Calculated properties

| Formula | Space group | System | Functional | Remark | Result |
|---|---|---|---|---|---|
| HfSnS4 | Pc, monoclinic | - | SCAN | doubtful: it includes the strain energy of another functional's geometry | ΔHf -0.9 eV atom⁻¹ |
| SnSi3 | R-3m, rhombohedral | lattice parameters set to GeSi3 values | r2SCAN meta-GGA | without LO-TO splitting | maximum zone-center phonon frequency (no LO-TO splitting) 563 cm-1 |